Mg4SiN4 in #63 by r2SCAN, without spin-orbit coupling, at 300 K -> density-of-states mass of the electrons 0.29 mₑ, density-of-states mass of the holes 3.08 mₑ
Zn2BeSe2Br2 in #115 by a calculation of effective masses (r2SCAN on HSE06's structure, without spin-orbit coupling) -> density-of-states mass of the electrons 0.63 mₑ, density-of-states mass of the holes 4.57 mₑ, mean hole mass 1.61 mₑ, electrons' least distance to the next band, among the states near their edge 0.22 eV, electron mass in the lightest direction 0.27 mₑ, electron mass in the heaviest direction 14.68 mₑ
Ba2ZnS3 in #62 by r²SCAN -> density-of-states mass of the electrons 0.69 mₑ, density-of-states mass of the holes 1.87 mₑ, electrons' least distance to the next band, among the states near their edge 0.19 eV, electron mass in the lightest direction 0.31 mₑ, electron mass in the heaviest direction 1.13 mₑ, distance from the electrons' edge to the other spin's 0.00 eV
Al2OSe2 in #164 by a calculation of effective masses (r2SCAN on HSE06's structure, without spin-orbit coupling) -> density-of-states mass of the electrons 0.28 mₑ, density-of-states mass of the holes 3.07 mₑ, mean hole mass 1.03 mₑ, electrons' least distance to the next band, among the states near their edge 0.57 eV, electron mass in the lightest direction 0.21 mₑ, electron mass in the heaviest direction 0.52 mₑ
SrAc2H4S2 in I4/mmm by r²SCAN -> density-of-states mass of the electrons 1.63 mₑ, density-of-states mass of the holes 0.76 mₑ, electrons' least distance to the next band, among the states near their edge 2.13 eV, electron mass in the lightest direction 0.69 mₑ, electron mass in the heaviest direction 9.70 mₑ, distance from the electrons' edge to the other spin's 0.00 eV
BaAg2GeS4 in I-42m by r²SCAN -> density-of-states mass of the electrons 0.24 mₑ, density-of-states mass of the holes 0.59 mₑ, electrons' least distance to the next band, among the states near their edge 1.94 eV, electron mass in the lightest direction 0.21 mₑ, electron mass in the heaviest direction 0.34 mₑ, distance from the electrons' edge to the other spin's 0.00 eV
Zn2InOF5 in #31 by r2SCAN+rVV10 -> density-of-states mass of the electrons 0.39 mₑ, density-of-states mass of the holes 17.31 mₑ, electrons' least distance to the next band, among the states near their edge 1.86 eV, electron mass in the lightest direction 0.39 mₑ, electron mass in the heaviest direction 0.41 mₑ, distance from the electrons' edge to the other spin's 0.00 eV
lead monosulfide in #130 by r2SCAN, without spin-orbit coupling, at 300 K -> density-of-states mass of the electrons 1.36 mₑ, density-of-states mass of the holes 2.18 mₑ
Li2InGeO3N in #31 by a calculation of effective masses (r2SCAN on HSE06's structure, without spin-orbit coupling) -> density-of-states mass of the electrons 0.31 mₑ, density-of-states mass of the holes 6.39 mₑ, mean hole mass 3.95 mₑ, electrons' least distance to the next band, among the states near their edge 2.02 eV, electron mass in the lightest direction 0.28 mₑ, electron mass in the heaviest direction 0.40 mₑ
AgAlTeS in Cc by r2SCAN+rVV10 -> density-of-states mass of the electrons 0.18 mₑ, density-of-states mass of the holes 0.85 mₑ, electrons' least distance to the next band, among the states near their edge 0.39 eV, electron mass in the lightest direction 0.18 mₑ, electron mass in the heaviest direction 0.20 mₑ, distance from the electrons' edge to the other spin's 0.00 eV
cesium strontium iodide in #63 by r²SCAN -> density-of-states mass of the electrons 0.72 mₑ, density-of-states mass of the holes 2.76 mₑ, electrons' least distance to the next band, among the states near their edge 0.15 eV, electron mass in the lightest direction 0.37 mₑ, electron mass in the heaviest direction 1.47 mₑ, distance from the electrons' edge to the other spin's 0.00 eV
KTl3Cu4O4 in #5 by r2SCAN+U, without spin-orbit coupling, at 300 K -> density-of-states mass of the electrons 0.46 mₑ, density-of-states mass of the holes 5.61 mₑ
WSBr in #216 by r2SCAN+rVV10, without spin-orbit coupling, at 300 K -> density-of-states mass of the electrons 1.69 mₑ, density-of-states mass of the holes 20.19 mₑ
La2CoMnO6 in P21/c by r2SCAN+U -> density-of-states mass of the electrons 1.28 mₑ, density-of-states mass of the holes 1.59 mₑ, electrons' least distance to the next band, among the states near their edge 0.00 eV, electron mass in the lightest direction 1.16 mₑ, electron mass in the heaviest direction 1.81 mₑ, distance from the electrons' edge to the other spin's 0.86 eV
lithium triniobate in #14 by r²SCAN -> density-of-states mass of the electrons 5.96 mₑ, density-of-states mass of the holes 5.57 mₑ, electrons' least distance to the next band, among the states near their edge 0.00 eV, electron mass in the lightest direction 2.62 mₑ, electron mass in the heaviest direction 14.58 mₑ, distance from the electrons' edge to the other spin's 0.00 eV
Ag5Ta3F20 in Cmm2 by a calculation of effective masses (r2SCAN on HSE06's structure, without spin-orbit coupling) -> density-of-states mass of the electrons 1.05 mₑ, density-of-states mass of the holes 4.59 mₑ, mean hole mass 3.05 mₑ, electrons' least distance to the next band, among the states near their edge 0.22 eV, electron mass in the lightest direction 0.69 mₑ, electron mass in the heaviest direction 8.48 mₑ
Ca4CdO5 in #87 by r²SCAN -> density-of-states mass of the electrons 0.42 mₑ, density-of-states mass of the holes 8.84 mₑ, electrons' least distance to the next band, among the states near their edge 2.38 eV, electron mass in the lightest direction 0.43 mₑ, electron mass in the heaviest direction 0.45 mₑ, distance from the electrons' edge to the other spin's 0.00 eV
Ba2PbTiO6 in P4mm by r²SCAN -> density-of-states mass of the electrons 0.45 mₑ, density-of-states mass of the holes 3.27 mₑ, electrons' least distance to the next band, among the states near their edge 2.47 eV, electron mass in the lightest direction 0.39 mₑ, electron mass in the heaviest direction 0.63 mₑ, distance from the electrons' edge to the other spin's 0.00 eV
Hf2(CN2)N2 in #164 by r²SCAN -> density-of-states mass of the electrons 1.78 mₑ, density-of-states mass of the holes 4.11 mₑ, electrons' least distance to the next band, among the states near their edge 1.15 eV, electron mass in the lightest direction 0.65 mₑ, electron mass in the heaviest direction 3.78 mₑ, distance from the electrons' edge to the other spin's 0.00 eV
GeMoN4 in #160 by r2SCAN, without spin-orbit coupling, at 300 K -> density-of-states mass of the electrons 3.65 mₑ, density-of-states mass of the holes 1.28 mₑ
Ga3BN4 in #8 by a calculation of effective masses (r2SCAN on HSE06's structure, without spin-orbit coupling) -> density-of-states mass of the electrons 0.28 mₑ, density-of-states mass of the holes 1.13 mₑ, mean hole mass 0.80 mₑ, electrons' least distance to the next band, among the states near their edge 1.41 eV, electron mass in the lightest direction 0.27 mₑ, electron mass in the heaviest direction 0.31 mₑ
Zn5BeSe4Br4 in P222 by a calculation of effective masses (r2SCAN on HSE06's structure, without spin-orbit coupling) -> density-of-states mass of the electrons 0.43 mₑ, density-of-states mass of the holes 1.86 mₑ, mean hole mass 1.02 mₑ, electrons' least distance to the next band, among the states near their edge 0.84 eV, electron mass in the lightest direction 0.20 mₑ, electron mass in the heaviest direction 18.19 mₑ
Ca3PbS4 in #139 by r2SCAN+rVV10 -> density-of-states mass of the electrons 0.73 mₑ, density-of-states mass of the holes 0.89 mₑ, electrons' least distance to the next band, among the states near their edge 0.22 eV, electron mass in the lightest direction 0.28 mₑ, electron mass in the heaviest direction 1.54 mₑ, distance from the electrons' edge to the other spin's 0.00 eV
Hf3OS5 in #11 by r2SCAN+rVV10, without spin-orbit coupling, at 300 K -> density-of-states mass of the electrons 1.88 mₑ, density-of-states mass of the holes 2.11 mₑ
NH4GeBO4 in Pna21 by r²SCAN -> density-of-states mass of the electrons 0.50 mₑ, density-of-states mass of the holes 9.18 mₑ, electrons' least distance to the next band, among the states near their edge 1.32 eV, electron mass in the lightest direction 0.48 mₑ, electron mass in the heaviest direction 0.53 mₑ, distance from the electrons' edge to the other spin's 0.00 eV
monoclinic GaAlO3 in C2/m by r²SCAN -> density-of-states mass of the electrons 0.35 mₑ, density-of-states mass of the holes 4.74 mₑ, electrons' least distance to the next band, among the states near their edge 2.21 eV, electron mass in the lightest direction 0.32 mₑ, electron mass in the heaviest direction 0.38 mₑ, distance from the electrons' edge to the other spin's 0.00 eV
Lu2CoMnO6 in P21/c by r2SCAN+U -> density-of-states mass of the electrons 3.41 mₑ, density-of-states mass of the holes 8.11 mₑ, electrons' least distance to the next band, among the states near their edge 0.00 eV, electron mass in the lightest direction 1.83 mₑ, electron mass in the heaviest direction 5.53 mₑ, distance from the electrons' edge to the other spin's 0.85 eV
K2HfSi3O9·H2O in #19 by r²SCAN -> density-of-states mass of the electrons 0.52 mₑ, density-of-states mass of the holes 9.48 mₑ, electrons' least distance to the next band, among the states near their edge 0.66 eV, electron mass in the lightest direction 0.50 mₑ, electron mass in the heaviest direction 0.54 mₑ, distance from the electrons' edge to the other spin's 0.00 eV
magnesium dibromide in #136 by a calculation of effective masses (r2SCAN on HSE06's structure, without spin-orbit coupling) -> density-of-states mass of the electrons 0.31 mₑ, density-of-states mass of the holes 1.38 mₑ, mean hole mass 1.39 mₑ, electrons' least distance to the next band, among the states near their edge 1.72 eV, electron mass in the lightest direction 0.30 mₑ, electron mass in the heaviest direction 0.33 mₑ
Hg3Cd5As4Br4 in #25 by r2SCAN+rVV10 -> density-of-states mass of the electrons 0.18 mₑ, density-of-states mass of the holes 2.51 mₑ, electrons' least distance to the next band, among the states near their edge 0.92 eV, electron mass in the lightest direction 0.13 mₑ, electron mass in the heaviest direction 0.27 mₑ, distance from the electrons' edge to the other spin's 0.00 eV
ZnInOF3 in #38 by r2SCAN+rVV10 -> density-of-states mass of the electrons 0.37 mₑ, density-of-states mass of the holes 8.90 mₑ, electron mass in the lightest direction 0.34 mₑ, electron mass in the heaviest direction 0.41 mₑ, distance from the electrons' edge to the other spin's 0.00 eV, holes' least distance to the next band, among the states near their edge 0.15 eV
Ge2ON2 in #44 by a calculation of effective masses (r2SCAN on HSE06's structure, without spin-orbit coupling) -> density-of-states mass of the electrons 0.33 mₑ, density-of-states mass of the holes 1.75 mₑ, mean hole mass 1.57 mₑ, electrons' least distance to the next band, among the states near their edge 1.50 eV, electron mass in the lightest direction 0.28 mₑ, electron mass in the heaviest direction 0.38 mₑ